Computed values

Ba₂CuSe₃ (space group P6̄), at 4.5 GPa / r2SCAN / change in volume -12.71 %
HgBi₂TiO₆ (space group P4mm), at 4 GPa / PBE+D3(BJ) / change in volume -5.075 %
WMoIrO₉ (space group P4mm), at 12 GPa / PBEsol / change in volume -4.651 %
hexagonal LaCl₃, at 4 GPa / r2SCAN / change in volume -8.813 %
CdHgSSe (space group R3m), at 1 GPa / PBEsol / change in volume -1.686 %
MgY₂O₄ (space group I4/mmm), at 4 GPa / r2SCAN / change in volume -2.286 %
Cu3Mg2CdSb4 (space group P-42m), at 6 GPa / PBEsol / change in volume -8.149 %
FeCoSi₄ (space group R3̄m), at 15 GPa / PBEsol / change in volume -6.517 %
Y3Si6N11 (space group P4bm), at 4.5 GPa / PBE / change in volume -3.049 %
HfZrBr₃Cl₃ (space group P31m), at 1.5 GPa / PBE+D3(BJ) / change in volume -8.101 %
PbRuP₂ (space group R3m), at 2 GPa / PBEsol / change in volume -2.336 %
Pb5S4Se (space group I4/mmm), at 6 GPa / LDA / change in volume -7.865 %
nickeline (NiAs), at 5 GPa / PBEsol / change in volume -2.962 %
Ni₂In₃ (space group P3̄m1), at 16 GPa / PBEsol / change in volume -10.41 %
WMo (space group R3̄m), at 12 GPa / PBEsol / change in volume -3.883 %
Ag2Ge2O3 (space group R-3m), at 6 GPa / PBEsol / change in volume -5.819 %
Sn₂WSiO₈ (space group R3m), at 0.5 GPa / r2SCAN / change in volume -0.725 %
NiAs-type CrSb, at 2.5 GPa / LDA / change in volume -2.203 %
Cu2CdSnTe4 (space group I-42m), at 1 GPa / PBEsol / change in volume -1.853 %
γ-ZrH (space group P42/mmc), at 12 GPa / PBE / change in volume -8.537 %
Ge₂ZrTiO₆ (space group P4/mmm), at 4 GPa / PBE / change in volume -2.301 %
Cr2FeRuN (space group P4/mmm), at 3 GPa / PBEsol / change in volume -0.912 %
Pb2Si4C3Ge3 (space group P3m1), at 0.5 GPa / rev-vdW-DF2 / change in volume -0.717 %
InGaAl₂N₄ (space group I4̄), at 7.5 GPa / PBEsol / change in volume -3.780 %